First-principles data

r2SCAN+rVV10 gives the (11-23) surface of Mo3Te4 (space group R-3) a work function Φ of 5.15 eV.
r²SCAN predicts that the (211) surface of tetragonal V3Re4Al (space group I4/mmm) has a work function Φ of 4.13 eV.
r²SCAN gives the (0001) surface of hexagonal Ti3O (space group P63/mmc) a work function Φ of 4.50 eV.
r²SCAN gives the (0001) surface of hexagonal Nb5Ge3B (space group P63/mcm) a work function Φ of 3.56 eV.
r²SCAN gives the (010) surface of orthorhombic TaAu2 (space group Cmcm) a work function Φ of 4.78 eV.
r²SCAN gives the (10-13) surface of Hf2SbN (space group P63/mmc) a work function Φ of 3.96 eV.
r²SCAN gives the (001) surface of TaInSi (space group P4/nmm) a work function Φ of 3.49 eV.
r²SCAN predicts that the (210) surface of tetragonal CrNb4S4 (space group I4/m) has a work function Φ of 3.65 eV.
r2SCAN+rVV10 gives the (107) surface of tetragonal Cu4Zn (space group I4/mmm) a work function Φ of 4.76 eV.
r²SCAN gives the (0001) surface of rhombohedral ScTl2B (space group R-3m) a work function Φ of 3.83 eV.
r²SCAN predicts that the (10-1) surface of Sc2CoRhGe2 (space group P21/m) has a work function Φ of 3.42 eV.
GGA-PBEsol gives the (010) surface of orthorhombic Hf3Ti2Ta7Au3 (space group Cmmm) a work function Φ of 4.77 eV.